Simulation summary

## AlH2(CH3) on Al-terminated θ-CuAl2(001)
RPBE//rev-vdW-DF2 results
remark: the same calculation in rev-vdW-DF2 missed its lab check on binding energies
harmonic free energy of adsorption at 10 Pa (200 °C): -0.19 eV
harmonic free energy of adsorption at 10 Pa (300 °C): 0.08 eV
harmonic free energy of adsorption at 10 Pa (400 °C): 0.33 eV

## MoO2I2 adsorbed on Mo(110)
RPBE//rev-vdW-DF2 results
remark: the same calculation in rev-vdW-DF2 missed its lab check on binding energies
harmonic free energy of adsorption at 10 Pa (200 °C): -2.53 eV
harmonic free energy of adsorption at 10 Pa (300 °C): -2.23 eV
harmonic free energy of adsorption at 10 Pa (400 °C): -1.93 eV